zircon-type hafnium(IV) silicate, point defect B_O by r2SCAN with HSE06 band edges (remark: an unsure finite-size correction; the host's gap may be too narrow) -> (+3/+5) charge transition level above the VBM 2.59 eV, (+3/+5) charge transition level below the CBM 4.66 eV
monoclinic ZrO2 (P21/c), Fe on Zr's site, in its lowest form at each charge by hybrid DFT (HSE06) (remark: the spin is unsure; not checked against measurements) -> (−1/0) charge transition level above the VBM 0.80 eV, pressure coefficient of the (0/-1) charge transition level with respect to the valence band edge 4 meV/GPa, pressure coefficient of E_C − ε(0/-1) -7 meV/GPa
β-trisilicon tetranitride, point defect Hg_Si, spin magnetic moments of 1 and 0 μB in charge states -3 and -4, respectively by DD-r2SCAN (remark: it has rearranged away from the named sites; one charge is never the lowest (negative U); an unsure charge correction) -> (−4/−3) charge transition level above the VBM 5.52 eV, (−4/−3) charge transition level below the CBM 1.44 eV
rhombohedral barium metatitanate, point defect As_O by DD-RSH-CAM (remark: a charge may not be stable; this method missed its lab check) -> (0/+1) charge transition level above the VBM 3.36 eV, (0/+1) charge transition level below the CBM 1.94 eV, (−1/0) charge transition level above the VBM 3.51 eV, (−1/0) charge transition level below the CBM 1.79 eV
monoclinic HfO2 (P21/c), As on O's site, on the O site with 4 Hf neighbours at a mean 2.20 Å, net spin 1 μB at charge +4 and 0 μB at charge +3 by hybrid DFT (HSE06) (remark: it has rearranged away from the named sites; one charge is never the lowest (negative U); an unsure charge correction) -> (+3/+4) charge transition level above the VBM 1.48 eV, (+3/+4) charge transition level below the CBM 4.24 eV
oxygen interstitial defect in amorphous In-Ga-Zn oxide of metal composition In:Ga:Zn = 4:2:3, at a site where it rests at charge 0 as a peroxide ion, with O bonded to Zn at 1.91 Å, Zn at 2.05 Å, and O bonded to In at 2.13 Å, In at 2.28 Å, In at 2.52 Å by DFT (r2SCAN) (remark: a learned potential made the glass; not checked against measurements, and a related check on crystals missed; one site in one model) -> (−2/0) charge transition level above the VBM 0.75 eV
InGaZnO₄ (indium gallium zinc oxide) (P2/m), (V_O–V_Ga) defect complex, cation-ordered structure, O site coordinated by 2 Ga + 2 Zn (mean distance 1.99 Å), total magnetic moment 2 μB for q = +1 and 1 μB for q = 0 by HISS (remark: one charge is never the lowest (negative U); this method missed its lab check) -> (0/+1) charge transition level above the VBM 1.42 eV, (0/+1) charge transition level below the CBM 2.62 eV
ordered Hf₀.₅Zr₀.₅O₂ (Pc), (V_O–Ga_Hf) defect complex, ordered phase of the alloy, minimum-energy defect configuration at each q by DD-r2SCAN (remark: not checked against measurements) -> (+1/+2) charge transition level above the VBM 0.94 eV, pressure coefficient of the (+2/+1) charge transition level with respect to the valence band edge -3 meV/GPa, pressure coefficient of E_C − ε(+2/+1) 16 meV/GPa
c-diindium trioxide, In-site vanadium, In site type: 6 × O at mean 2.19 Å, spin polarization 1 μB at q = +1 and 2 μB at q = 0 by hybrid DFT (HSE06) -> (0/+1) charge transition level above the VBM 2.31 eV, (0/+1) charge transition level below the CBM 0.30 eV
N_Se in free-standing monolayer 1T-SnSe₂ by r2SCAN+rVV10 + spin-orbit coupling (remark: such values missed their lab check) -> (−1/0) charge transition level above the VBM 0.72 eV, (−1/0) charge transition level below the CBM 0.35 eV, vacuum-referenced (0/-1) charge transition level -5.57 eV
extra Ga atom in porous organosilicate glass (SiCOH) with two methyl groups to three Si, lowest-energy site per supercell, averaged over supercells by HSE06 on r2SCAN geometries (remark: not checked against measurements; the glass is a bond-switching model) -> (+1/+2) charge transition level above the VBM 0.08 eV, (0/+1) charge transition level above the VBM 4.91 eV
4H-carborundum (P6₃mc), point defect Irᵢ, net magnetization 1 μB (q = +2), 0 μB (q = +1), metastable geometry for q = +1 by DFT (r2SCAN) (remark: one charge is never the lowest (negative U); this method missed its lab check) -> (+1/+2) charge transition level above the VBM 1.23 eV, (+1/+2) charge transition level below the CBM 1.38 eV
zinc-blende boron nitride, point defect Sn_B by DD-RSH-CAM (remark: this method missed its lab check) -> (0/+1) charge transition level above the VBM 6.35 eV, (0/+1) charge transition level below the CBM 0.19 eV
sinoite (disilicon dinitride oxide), point defect Co_Si by DD-RSH-CAM (remark: less sure for a partly filled d or f shell; the host's gap may be too wide; this method missed its lab check) -> (0/+1) charge transition level above the VBM 1.28 eV, (0/+1) charge transition level below the CBM 6.82 eV, (−1/0) charge transition level above the VBM 2.05 eV, (−1/0) charge transition level below the CBM 6.06 eV, (−2/−1) charge transition level above the VBM 4.46 eV, (−2/−1) charge transition level below the CBM 3.64 eV
CH on S's site in free-standing monolayer 1T-HfS2 by rev-vdW-DF2 (remark: depends on the cell's size; a carrier spreads over the cell; one charge is never the lowest in HSE06 (negative U); such values missed their lab check) -> (−1/0) charge transition level above the VBM 0.25 eV, (−1/0) charge transition level below the CBM 0.97 eV, vacuum-referenced (0/-1) charge transition level -6.27 eV
Co on Mo's site in free-standing monolayer 2H-MoS2 by rev-vdW-DF2 (remark: such values missed their lab check) -> (−1/0) charge transition level above the VBM 1.48 eV, (−1/0) charge transition level below the CBM 0.25 eV, vacuum-referenced (0/-1) charge transition level -4.68 eV, (−2/−1) charge transition level above the VBM 2.18 eV, (−2/−1) charge transition level below the CBM -0.45 eV, vacuum-referenced (-1/-2) charge transition level -3.98 eV
a vacancy of Sn beside a vacancy of S in free-standing monolayer 1T-SnS2 by dielectric-dependent range-separated hybrid r2SCAN (remark: one charge is never the lowest in HSE06 (negative U); such values missed their lab check) -> (−1/0) charge transition level above the VBM 3.00 eV, (−1/0) charge transition level below the CBM 0.58 eV, vacuum-referenced (0/-1) charge transition level -5.02 eV
c-elemental silicon, (V_Si–Sn_Si) defect complex, spin magnetic moments of 1 and 0 μB in charge states -1 and -2, respectively by hybrid DFT (HSE06) (remark: it has rearranged away from the named sites) -> (−2/−1) charge transition level above the VBM 0.94 eV, (−2/−1) charge transition level below the CBM 0.20 eV
an adatom of Sb on free-standing monolayer 1T-PtSe2 by r2SCAN+rVV10 + spin-orbit coupling (remark: such values missed their lab check) -> (0/+1) charge transition level above the VBM 0.06 eV, (0/+1) charge transition level below the CBM 1.34 eV, vacuum-referenced (+1/0) charge transition level -5.69 eV, (−1/0) charge transition level above the VBM 0.64 eV, (−1/0) charge transition level below the CBM 0.76 eV, vacuum-referenced (0/-1) charge transition level -5.11 eV
Mo atom dissolved interstitially in amorphous Ga₂O₃, lowest-energy site per supercell, averaged over supercells by PBEsol on r2SCAN geometries (remark: not checked against measurements; a learned potential made the glass; charge or spin leaves the guest in some cells; this method may prefer other sites; an electronic state is unsure; a charge between them is left out, as it didn't stay on the guest) -> (0/+3) charge transition level above the VBM 1.86 eV
zinc-blende gallium monoarsenide (F4̄3m), point defect Oᵢ by hybrid DFT (HSE06) (remark: a lower state may be missing; spin-orbit coupling matters here, and is left out; a charge may not be stable; this method missed its lab check) -> (−2/0) charge transition level above the VBM 1.24 eV, (−2/0) charge transition level below the CBM 0.12 eV
low quartz (silicon(IV) oxide), point defect Ag_Si, lowest-energy configuration for each charge state by DFT (r2SCAN) (remark: not checked against measurements) -> (−2/−1) charge transition level above the VBM 3.81 eV
zinc-blende gallium(III) antimonide, point defect P_Ga by G₀W₀@r2SCAN + r2SCAN+rVV10 relaxation energies (remark: an unsure finite-size correction; a charge may not be stable; spin-orbit coupling matters here, and is left out; not converged with the cell's size; not checked against measurements) -> (+1/+2) charge transition level above the VBM 0.20 eV
magnesium aluminium oxide spinel, point defect Bᵢ by G₀W₀@r2SCAN + r2SCAN relaxation energies (remark: a lower state may be missing; an unsure finite-size correction; the host's gap may be too narrow; not converged with the cell's size; not checked against measurements) -> (+1/+3) charge transition level above the VBM 5.12 eV